Calculated properties

Formula	Space group	System	Theory	Remark	Result
NbTaO₅	Pm, no. 6	hydrogen dopant on an oxygen site (HO) (next to 2 Ta), substitution level 1/20	r²SCAN	-	calculated widest band gap in the vicinity of the Fermi level 2.446 eV; calculated gap between the highest occupied and lowest unoccupied levels 0.000 eV
Al₂PSb(112̄0) surface	P3m1, no. 156	8.2 Å thick	GGA-PBE	doubtful: it includes the strain energy of another functional's geometry	specific surface energy 0.46 J m⁻²
In₂NAs	P3m1, no. 156	-	GGA-PBE	-	length of lattice vector a 3.929 Å; unit cell dimension c 6.663 Å; theoretical density 5.939 g cm⁻³; average distance from each atom to its closest neighbor 2.322 Å; shortest interatomic distance d_min 2.188 Å
K₂HCl(112̄0) surface	R3̄m, no. 166	8.6 Å thick	HSE	-	ionization potential (IP) 4.73 eV
Zr3N4	Fd-3m	Al substituting for Zr (4-fold site), 16.7% Al	GGA-PBE	-	length of lattice vector a 9.047 Å; mean distance between the dopant and its 4 nearest neighbours 2.000 Å; volume change per atom -3.641 %
WTaO₄(1 1 0) surface	I4₁md, no. 109	9.8 Å thick	SevenNet-0 (machine-learned potential)	-	specific surface energy 0.96 J m⁻²
Al₅W	P6₃22, no. 182	gallium dopant on an aluminum site (GaAl) (site 2 of 3), substitution level 1/30	PET-OMat-S (machine-learned potential)	-	substitution energy 0.33 eV
Pt₃NiFeY	P6̄m2, no. 187	-	SevenNet-0 (machine-learned potential)	-	elastic tensor component C44 32.04 GPa; highest Γ-point phonon frequency of the simulation cell 238.2 1/cm; Voigt-Reuss-Hill Poisson ratio ν_VRH 0.359; longitudinal sound velocity v_l (polycrystalline) 4.047 km/s; v_t (polycrystal) 1.896 km/s; Debye temperature from elastic wave velocities 247.0 K